Computed values

PBEsol+DMFT gives the orthorhombic TiPdSi(010) surface (space group Pnma, #62) (3.7-Å-thick slab) a maximum PM-phase persistent d-shell moment of 0.231 μB, a largest equal-time local magnetic moment of any d shell of 1.633 μB and a mass enhancement m*/m of 1.214.

GGA-PBEsol predicts that orthorhombic BeZnS2 (space group Pmn21, #31) has a bulk modulus of 87 GPa.

TASK gives tetragonal GaAl2AsSb2 (space group I-4m2, #119) an orientationally averaged effective hole mass (harmonic average) of 0.200 m₀.

r2SCAN+SOC gives trigonal ordered Ga2.5Al1.5N3As (space group P3m1, #156) an electronic density of states near the Fermi level (within about 0.4 eV) of 0.089 states/eV per atom.

GGA-PBEsol predicts that the monoclinic Nb4Au(001) surface (space group C2/m, #12) (16.2-Å-thick slab) has a vacuum work function of 3.73 eV.

GGA-PBEsol predicts that tin incorporated on the magnesium sublattice (site 1 of 3) in monoclinic Ca6Mg5Al (space group C2/m, #12) (substitution level 1/10) has an electronic density of states near the Fermi level (within about 0.4 eV) of 0.700 states/eV per atom.

revTPSS gives the (010) surface of Pb5S2SeTe2 (space group Imm2) (6.2 Å film) (remark: doubtful: it includes the strain energy of another functional's geometry) a surface energy γ of 0.12 J/m².

optB88-vdW gives orthorhombic VMoB2 (space group Pmc21, #26) an electronic density of states near the Fermi level (within about 0.4 eV) of 0.480 states/eV per atom.

GGA-PBEsol gives the (110) surface of Sc2InAlN4 (space group P4/mmm) (4.4 Å film) a theoretical band-gap energy of 0.52 eV.

optB88-vdW predicts that a neutral palladium vacancy (site 3 of 3) in tetragonal ordered LaPd2As1.5P0.5 (space group P-4m2, #115) (40-atom cell, chemical potentials of the pure elements) (remark: doubtful: it includes the strain energy of another functional's geometry) has a ΔE_f of 1.02 eV.

SOGGA11 predicts that yttrium incorporated on the scandium sublattice in thortveitite-type scandium pyrogermanate (substitution level 1/6) has a theoretical widest DOS gap near the Fermi level E_F of 4.893 eV and a theoretical HOMO-LUMO gap of 4.893 eV.

r²SCAN predicts that a (001) film of Pd2Ni (about 12 Å thick ({110} on the underlying cubic axes), with Rh for the outermost Pd) has a vacuum work function of 4.29 eV.

SevenNet-0 (machine-learned potential) predicts that the (010) surface of BaCuSn (space group C2/m) (8.7 Å film) has a surface energy γ of 0.63 J/m².

PET-OMat-S (machine-learned potential) gives tetragonal ZrTi2Mn (space group P4/mmm, #123) a lowest zone-center optical phonon frequency (negative if imaginary) of 112.8 cm-1.

HSE gives Zr4Rh4SbAs3 (space group P-43m) a mean atomic volume of 18.9 Å³/atom.

GGA-PBEsol gives hexagonal lead tetragermanate (space group P-6c2, #188) a formation energy from the elements of -1.66 eV/atom.